Calculated properties

TASK on r²SCAN geometries gives the 4H polytype of SiC (P6₃mc) with thallium substituted for 2.78% of its carbon atoms (1.3×10²¹ dopants per cm³) (ordered array of neutral impurities on hexagonal (h) sites, 4 nearest-neighbor Si, pure host's r2SCAN lattice, local symmetry 3m, spin-orbit coupling neglected) (remark: not checked against measurements; another form is close in energy, and other methods may prefer it) a theoretical mean energy of the third-lowest majority-spin impurity band in the gap (above the valence band edge) of 2.05 eV, a theoretical bottom of the third-lowest majority-spin impurity band in the gap (above the valence band edge) of 1.63 eV, a theoretical top of the third-lowest majority-spin impurity band in the gap (above the valence band edge) of 2.36 eV, a filling of the third-lowest majority-spin impurity band in the gap of 83 %, a share on Tl of the third-lowest majority-spin impurity band in the gap of 31 % and a share on Tl's neighbors of the third-lowest majority-spin impurity band in the gap of 24 %.